DFT results

Calculations on the aqueous reaction H3PO4 + Si(OH)(NHSiH3)3 → SiH3(NH2) + Si(OH)(NHSiH3)2(OP(O)(OH)2) (undissociated molecules at 1 mol/L in pure water, no explicit solvent) with ωB97M-V/C-PCM//B3LYP-D4 (remark: checked against only a few measurements) yield a free-energy change ΔG from reactants to products at 25 °C of -39.7 kJ mol⁻¹.